DFT results

1. gas-phase reaction Zr(nBu)(NMe2)3 → ZrH(NMe2)3 + C4H8, C4H8: 1-butene: transition-state theory on ωB97M-V//PBE0-D3(BJ) (remark: not checked against measurements) log10 of the first-order rate coefficient at the high-pressure limit, in s⁻¹, at 200 °C -1.5, log10 of the first-order rate coefficient at the high-pressure limit, in s⁻¹, at 300 °C 1.0, log10 of the first-order rate coefficient at the high-pressure limit, in s⁻¹, at 400 °C 2.8
2. the gas-phase reaction NbHF4 → NbF3 + HF: transition-state theory on PBE0-D3(BJ) (remark: not checked against measurements; the products need a change of spin) log10 of the first-order rate coefficient at the high-pressure limit, in s⁻¹, at 200 °C -11.4, log10 of the first-order rate coefficient at the high-pressure limit, in s⁻¹, at 300 °C -7.0, log10 of the first-order rate coefficient at the high-pressure limit, in s⁻¹, at 400 °C -3.8
3. gas-phase reaction Ti(C5Me5)(OiPr)3 → Ti(C5Me5)(OH)(OiPr)2 + propene: transition-state theory on ωB97M-V//PBE0-D3(BJ) (remark: not checked against measurements) log10 of the first-order rate coefficient at the high-pressure limit, in s⁻¹, at 200 °C -14.9, log10 of the first-order rate coefficient at the high-pressure limit, in s⁻¹, at 300 °C -9.9, log10 of the first-order rate coefficient at the high-pressure limit, in s⁻¹, at 400 °C -6.4
4. gas-phase reaction ZnH(NHtBu) → ZnH(NH2) + Me2C=CH2: transition-state theory on r²SCAN-D4//PBE0-D3(BJ) (remark: not checked against measurements) log10 of the first-order rate coefficient at the high-pressure limit, in s⁻¹, at 200 °C -15.6, log10 of the first-order rate coefficient at the high-pressure limit, in s⁻¹, at 300 °C -10.5, log10 of the first-order rate coefficient at the high-pressure limit, in s⁻¹, at 400 °C -6.9
5. gas-phase reaction SrEt2 → SrHEt + C2H4: transition-state theory on r²SCAN-D4//PBE0-D3(BJ) (remark: not checked against measurements; the saddle lies below the separated products) log10 of the first-order rate coefficient at the high-pressure limit, in s⁻¹, at 200 °C 4.7, log10 of the first-order rate coefficient at the high-pressure limit, in s⁻¹, at 300 °C 6.2, log10 of the first-order rate coefficient at the high-pressure limit, in s⁻¹, at 400 °C 7.3
6. the gas-phase reaction TiCl3(OtBu) → TiCl3(OH) + Me2C=CH2: transition-state theory on CCSD(T)//PBE0-D3(BJ) (remark: not checked against measurements) log10 of the first-order rate coefficient at the high-pressure limit, in s⁻¹, at 200 °C -5.3, log10 of the first-order rate coefficient at the high-pressure limit, in s⁻¹, at 300 °C -1.9, log10 of the first-order rate coefficient at the high-pressure limit, in s⁻¹, at 400 °C 0.4
7. the gas-phase reaction CrO2(NMe2)2 → CrO2H(NMe2) + MeN=CH2: transition-state theory on PBE0-D3(BJ) (remark: not checked against measurements) log10 of the first-order rate coefficient at the high-pressure limit, in s⁻¹, at 200 °C -11.9, log10 of the first-order rate coefficient at the high-pressure limit, in s⁻¹, at 300 °C -7.5, log10 of the first-order rate coefficient at the high-pressure limit, in s⁻¹, at 400 °C -4.4
8. gas-phase reaction MoHCl3(NCMe)2 → MoCl2(NCMe)2 + HCl, NCMe: acetonitrile: transition-state theory on r²SCAN-D4//PBE0-D3(BJ) (remark: not checked against measurements; the products need a change of spin) log10 of the first-order rate coefficient at the high-pressure limit, in s⁻¹, at 200 °C -0.4, log10 of the first-order rate coefficient at the high-pressure limit, in s⁻¹, at 300 °C 2.2, log10 of the first-order rate coefficient at the high-pressure limit, in s⁻¹, at 400 °C 3.9
9. gas-phase reaction TiCp2Et2 → TiCp2HEt + C2H4: transition-state theory on ωB97M(2)//PBE0-D3(BJ) (remark: not checked against measurements) log10 of the first-order rate coefficient at the high-pressure limit, in s⁻¹, at 200 °C -1.4, log10 of the first-order rate coefficient at the high-pressure limit, in s⁻¹, at 300 °C 1.1, log10 of the first-order rate coefficient at the high-pressure limit, in s⁻¹, at 400 °C 2.9
10. gas-phase reaction Ru(EtCp)Et(CO)2 → Ru(EtCp)H(CO)2 + C2H4: transition-state theory on r²SCAN-D4//PBE0-D3(BJ) (remark: not checked against measurements) log10 of the first-order rate coefficient at the high-pressure limit, in s⁻¹, at 200 °C -7.8, log10 of the first-order rate coefficient at the high-pressure limit, in s⁻¹, at 300 °C -4.1, log10 of the first-order rate coefficient at the high-pressure limit, in s⁻¹, at 400 °C -1.4
11. gas-phase reaction SiH3(NEtMe) → SiH2 + HNEtMe: transition-state theory on PBE0-D3(BJ) (remark: not checked against measurements; the saddle lies below the separated products) log10 of the first-order rate coefficient at the high-pressure limit, in s⁻¹, at 200 °C -15.8, log10 of the first-order rate coefficient at the high-pressure limit, in s⁻¹, at 300 °C -10.7, log10 of the first-order rate coefficient at the high-pressure limit, in s⁻¹, at 400 °C -7.2
12. gas-phase reaction GaCl2(NHEt) → GaCl2(NH2) + C2H4: transition-state theory on ωB97M(2)//PBE0-D3(BJ) (remark: not checked against measurements) log10 of the first-order rate coefficient at the high-pressure limit, in s⁻¹, at 200 °C -21.8, log10 of the first-order rate coefficient at the high-pressure limit, in s⁻¹, at 300 °C -15.7, log10 of the first-order rate coefficient at the high-pressure limit, in s⁻¹, at 400 °C -11.4
13. the gas-phase reaction BCl2(NHiPr) → BHCl2 + HN=CMe2: transition-state theory on r²SCAN-D4//PBE0-D3(BJ) (remark: not checked against measurements; the saddle lies below the separated products) log10 of the first-order rate coefficient at the high-pressure limit, in s⁻¹, at 200 °C -10.3, log10 of the first-order rate coefficient at the high-pressure limit, in s⁻¹, at 300 °C -6.1, log10 of the first-order rate coefficient at the high-pressure limit, in s⁻¹, at 400 °C -3.2
14. gas-phase reaction GaCl2(StBu) → GaCl2(SH) + Me2C=CH2: transition-state theory on PBE0-D3(BJ) (remark: not checked against measurements) log10 of the first-order rate coefficient at the high-pressure limit, in s⁻¹, at 200 °C -6.7, log10 of the first-order rate coefficient at the high-pressure limit, in s⁻¹, at 300 °C -3.0, log10 of the first-order rate coefficient at the high-pressure limit, in s⁻¹, at 400 °C -0.4
15. the gas-phase reaction Hf(iPr)Cl3 → HfHCl3 + propene: transition-state theory on ωB97M-V//PBE0-D3(BJ) (remark: not checked against measurements) log10 of the first-order rate coefficient at the high-pressure limit, in s⁻¹, at 200 °C -1.5, log10 of the first-order rate coefficient at the high-pressure limit, in s⁻¹, at 300 °C 1.1, log10 of the first-order rate coefficient at the high-pressure limit, in s⁻¹, at 400 °C 2.9
16. gas-phase reaction SnEt4 → SnHEt3 + C2H4: transition-state theory on PBE0-D3(BJ) (remark: not checked against measurements) log10 of the first-order rate coefficient at the high-pressure limit, in s⁻¹, at 200 °C -20.6, log10 of the first-order rate coefficient at the high-pressure limit, in s⁻¹, at 300 °C -14.6, log10 of the first-order rate coefficient at the high-pressure limit, in s⁻¹, at 400 °C -10.3
17. gas-phase reaction MoHBr3 → MoBr2 + HBr: transition-state theory on ωB97M(2)//ωB97M-V (remark: not checked against measurements; the products need a change of spin) log10 of the first-order rate coefficient at the high-pressure limit, in s⁻¹, at 200 °C -14.1, log10 of the first-order rate coefficient at the high-pressure limit, in s⁻¹, at 300 °C -9.1, log10 of the first-order rate coefficient at the high-pressure limit, in s⁻¹, at 400 °C -5.6
18. the gas-phase reaction InMe2(iBu) → InHMe2 + Me2C=CH2: transition-state theory on r²SCAN-D4//PBE0-D3(BJ) (remark: not checked against measurements) log10 of the first-order rate coefficient at the high-pressure limit, in s⁻¹, at 200 °C -0.6, log10 of the first-order rate coefficient at the high-pressure limit, in s⁻¹, at 300 °C 1.7, log10 of the first-order rate coefficient at the high-pressure limit, in s⁻¹, at 400 °C 3.4
19. gas-phase reaction BCl2(OiPr) → BCl2(OH) + propene: transition-state theory on CCSD(T)//PBE0-D3(BJ) (remark: not checked against measurements) log10 of the first-order rate coefficient at the high-pressure limit, in s⁻¹, at 200 °C -12.6, log10 of the first-order rate coefficient at the high-pressure limit, in s⁻¹, at 300 °C -8.0, log10 of the first-order rate coefficient at the high-pressure limit, in s⁻¹, at 400 °C -4.8
20. gas-phase reaction IrHF4 → IrF3 + HF: transition-state theory on PBE0-D3(BJ) (remark: not checked against measurements; spin-orbit coupling is treated only roughly; a ground state's spin is unsure) log10 of the first-order rate coefficient at the high-pressure limit, in s⁻¹, at 200 °C 6.1, log10 of the first-order rate coefficient at the high-pressure limit, in s⁻¹, at 300 °C 7.5, log10 of the first-order rate coefficient at the high-pressure limit, in s⁻¹, at 400 °C 8.4
21. gas-phase reaction AlH2(tBu) → AlH + isobutane: transition-state theory on r²SCAN-D4//PBE0-D3(BJ) (remark: not checked against measurements) log10 of the first-order rate coefficient at the high-pressure limit, in s⁻¹, at 200 °C -9.6, log10 of the first-order rate coefficient at the high-pressure limit, in s⁻¹, at 300 °C -5.7, log10 of the first-order rate coefficient at the high-pressure limit, in s⁻¹, at 400 °C -2.9
22. gas-phase reaction SiHMe(OEt)2 → Si(OEt)2 + CH4: transition-state theory on CCSD(T)//PBE0-D3(BJ) (remark: not checked against measurements) log10 of the first-order rate coefficient at the high-pressure limit, in s⁻¹, at 200 °C -26.2, log10 of the first-order rate coefficient at the high-pressure limit, in s⁻¹, at 300 °C -19.2, log10 of the first-order rate coefficient at the high-pressure limit, in s⁻¹, at 400 °C -14.4
23. gas-phase reaction BMe2(vinyl) → BHMe2 + C2H2: transition-state theory on PBE0-D3(BJ) (remark: not checked against measurements) log10 of the first-order rate coefficient at the high-pressure limit, in s⁻¹, at 200 °C -12.0, log10 of the first-order rate coefficient at the high-pressure limit, in s⁻¹, at 300 °C -7.5, log10 of the first-order rate coefficient at the high-pressure limit, in s⁻¹, at 400 °C -4.4
24. the gas-phase reaction SiH3(NsBu2) → SiH2 + HNsBu2: transition-state theory on ωB97M-V//PBE0-D3(BJ) (remark: not checked against measurements) log10 of the first-order rate coefficient at the high-pressure limit, in s⁻¹, at 200 °C -17.5, log10 of the first-order rate coefficient at the high-pressure limit, in s⁻¹, at 300 °C -12.2, log10 of the first-order rate coefficient at the high-pressure limit, in s⁻¹, at 400 °C -8.4
25. the gas-phase reaction SeH(OiPr) → Se + iPrOH: transition-state theory on r²SCAN-D4//PBE0-D3(BJ) (remark: not checked against measurements; the products need a change of spin) log10 of the first-order rate coefficient at the high-pressure limit, in s⁻¹, at 200 °C -4.1, log10 of the first-order rate coefficient at the high-pressure limit, in s⁻¹, at 300 °C -1.0, log10 of the first-order rate coefficient at the high-pressure limit, in s⁻¹, at 400 °C 1.1
26. the gas-phase reaction Cu(OiPr) → Cu(OH) + propene: transition-state theory on PBE0-D3(BJ)//ωB97M-V (remark: not checked against measurements) log10 of the first-order rate coefficient at the high-pressure limit, in s⁻¹, at 200 °C -9.8, log10 of the first-order rate coefficient at the high-pressure limit, in s⁻¹, at 300 °C -5.6, log10 of the first-order rate coefficient at the high-pressure limit, in s⁻¹, at 400 °C -2.7
27. gas-phase reaction V(NtBu)(NMe2)3 → V(NtBu)H(NMe2)2 + MeN=CH2: transition-state theory on PBE0-D3(BJ) (remark: not checked against measurements) log10 of the first-order rate coefficient at the high-pressure limit, in s⁻¹, at 200 °C -9.3, log10 of the first-order rate coefficient at the high-pressure limit, in s⁻¹, at 300 °C -5.4, log10 of the first-order rate coefficient at the high-pressure limit, in s⁻¹, at 400 °C -2.7
28. gas-phase reaction Zr(NMe2)3(NEt2) → ZrH(NMe2)3 + EtN=CHMe: transition-state theory on PBE0-D3(BJ) (remark: not checked against measurements; the saddle lies below the separated products) log10 of the first-order rate coefficient at the high-pressure limit, in s⁻¹, at 200 °C -5.2, log10 of the first-order rate coefficient at the high-pressure limit, in s⁻¹, at 300 °C -2.0, log10 of the first-order rate coefficient at the high-pressure limit, in s⁻¹, at 400 °C 0.3
29. the gas-phase reaction Ti(tBu)Cl3 → TiHCl3 + Me2C=CH2: transition-state theory on ωB97M(2)//PBE0-D3(BJ) (remark: not checked against measurements) log10 of the first-order rate coefficient at the high-pressure limit, in s⁻¹, at 200 °C -2.5, log10 of the first-order rate coefficient at the high-pressure limit, in s⁻¹, at 300 °C 0.3, log10 of the first-order rate coefficient at the high-pressure limit, in s⁻¹, at 400 °C 2.3
30. gas-phase reaction BH2(OMe) → BH + MeOH: transition-state theory on r²SCAN-D4//PBE0-D3(BJ) (remark: not checked against measurements; the saddle lies below the separated products; the program warned about an electronic state) log10 of the first-order rate coefficient at the high-pressure limit, in s⁻¹, at 200 °C -39.9, log10 of the first-order rate coefficient at the high-pressure limit, in s⁻¹, at 300 °C -29.9, log10 of the first-order rate coefficient at the high-pressure limit, in s⁻¹, at 400 °C -22.8
31. the gas-phase reaction Sc(nPr)3 → ScH(nPr)2 + propene: transition-state theory on ωB97M-V//PBE0-D3(BJ) (remark: not checked against measurements; the saddle lies below the separated products) log10 of the first-order rate coefficient at the high-pressure limit, in s⁻¹, at 200 °C 5.1, log10 of the first-order rate coefficient at the high-pressure limit, in s⁻¹, at 300 °C 6.6, log10 of the first-order rate coefficient at the high-pressure limit, in s⁻¹, at 400 °C 7.6
32. gas-phase reaction SiH3(iBu) → SiH4 + Me2C=CH2: transition-state theory on ωB97M(2)//PBE0-D3(BJ) (remark: not checked against measurements) log10 of the first-order rate coefficient at the high-pressure limit, in s⁻¹, at 200 °C -21.5, log10 of the first-order rate coefficient at the high-pressure limit, in s⁻¹, at 300 °C -15.6, log10 of the first-order rate coefficient at the high-pressure limit, in s⁻¹, at 400 °C -11.4